Computed values

Au2As2S3TeSe2 (space group Cm) / PBE / ⟨dNN⟩ (Au site, 5-fold coordination) 2.793 Å